Simulation summary

Calculations on Ca3VBr8 (R-3m) with r²SCAN+U+rVV10 yield a highest spin moment in any atom-centred sphere of 2.62 Bohr magnetons.
With r²SCAN, we obtain for K2CrZr2S6 (C2/m) a highest spin moment in any atom-centred sphere of 2.64 Bohr magnetons.
With r²SCAN, we obtain for RbUOsO6 (Imma) a highest spin moment in any atom-centred sphere of 0.99 Bohr magnetons, an avg. spin splitting (VBM − 1 eV to VBM) of 0.039 eV, an average spin splitting in the lowest 1 eV of unoccupied states of 0.046 eV and an energy of the most stable non-altermagnetic spin configuration with respect to the most stable altermagnetic one of 0.5 meV per magnetic atom.
Calculations on Mg2Al3VS8 (R-3m) with r²SCAN yield a highest spin moment in any atom-centred sphere of 1.73 Bohr magnetons.
Calculations on K2Mn2O3 (P21/c) with r²SCAN+U yield a highest spin moment in any atom-centred sphere of 3.91 Bohr magnetons and an energy of the most stable non-altermagnetic spin configuration with respect to the most stable altermagnetic one of -30 meV per magnetic atom.
Calculations on Ti12ZnAl3 (P4/mmm) with r²SCAN yield a highest spin moment in any atom-centred sphere of 0.56 Bohr magnetons and an energy of the most stable non-altermagnetic spin configuration with respect to the most stable altermagnetic one of -6.7 meV per magnetic atom.
With r²SCAN+rVV10, we obtain for BaGdCuTe2Se (Cmcm) a highest spin moment in any atom-centred sphere of 6.99 Bohr magnetons, an avg. spin splitting (VBM − 1 eV to VBM) of 0.010 eV, an average spin splitting in the lowest 1 eV of unoccupied states of 0.005 eV and an energy of the most stable non-altermagnetic spin configuration with respect to the most stable altermagnetic one of 0.0 meV per magnetic atom.
Calculations on CsBa2UO5 (Immm) with r²SCAN+U yield a highest spin moment in any atom-centred sphere of 0.91 Bohr magnetons.